First-principles data

Crystal	Space group	Case	Theory	Average nearest-neighbor outward relaxation at the defect site [Å]	Largest displacement magnitude among host-lattice atoms [Å]
cubic MgCu4Sn	F-43m	neutral vacant magnesium site, 24-atom cell	PBEsol	-0.030	0.179
orthorhombic SnGeSi2O8	Cmm2	neutral vacant oxygen site (next to 1 Ge and 2 Si), 24-atom cell	PBEsol	0.006	0.537
NbWSe2Te2	P3m1	neutral Nb-on-W antisite, 24-atom cell	PBE+D3(BJ)	0.028	0.040
orthorhombic BaTiO3	-	neutral vacant barium site, under +2.4% of biaxial strain in the (001) plane, 30-atom cell	LDA	0.049	0.073